Computed values

Formula  Case  Method  Remark  E_diss at 0 K [eV]
the gas-phase dissociation AlF3(C2H4)⁺ (in loosely held pieces) → AlF2(C2H4)⁺ + F  -  ωB97M-V//ωB97X-D3(BJ)  not checked against measurements  3.06
gas-phase fragmentation [C2F3Br]⁺ → [CFBr]⁺ + CF2  parent molecule: bromotrifluoroethylene  ωB97M-V//ωB97X-D3(BJ)  not checked against measurements  3.95